At the r2SCAN level, NiCo3FeSe5 [C2, monoclinic] (remark: the magnetic order is undecided) shows a maximum magnetic moment on an individual atom of 3.37 Bohr magnetons, a magnetization of 0.00 T, a magnitude of the spin polarisation of the Fermi-level density of states of 0.0 % and a ferromagnetic stabilization energy relative to the lowest competing magnetic order of -98.6 meV per magnetic atom.